Simulation summary

Calculations on a nearest-neighbor Cl_O–Zn_Cu pair in cuprite (cuprous oxide) with r2SCAN (remark: the host may rearrange around Cl_O(-1)) yield an association energy (Cl_O[1-] + Zn_Cu[1+] -> (Cl_O-Zn_Cu)[0], energy released on pairing) of 0.85 eV.
With HSE06, we obtain for a nearest-neighbor Be_Al–Te_As pair in zincblende aluminum arsenide [F4̄3m, no. 216] an association energy (Be_Al[1-] + Te_As[1+] -> (Be_Al-Te_As)[0], energy released on pairing) of 0.63 eV.
With r2SCAN, we obtain for a nearest-neighbor La_Al–Mg_Al pair in α-alumina [R3̄c, no. 167] (remark: the host may rearrange around La_Al–Mg_Al(+1)) an association energy (La_Al[1+] + Mg_Al[0] -> (La_Al-Mg_Al)[1+], energy released on pairing) of 0.63 eV.
Calculations on Sr on La's site next to a vacancy of O in hexagonal La2O3 [P-3m1] with HSE06 yield an association energy (Sr_La[1-] + V_O[2+] -> (Sr_La-V_O)[1+], energy released on pairing) of 0.37 eV, an association energy (Sr_La[1-] + V_O[1+] -> (Sr_La-V_O)[0], energy released on pairing) of 0.20 eV, an association energy (Sr_La[1-] + V_O[0] -> (Sr_La-V_O)[1-], energy released on pairing) of 0.00 eV and an association energy (Sr_La[1-] + V_O[2-] -> (Sr_La-V_O)[3-], energy released on pairing) of -0.22 eV.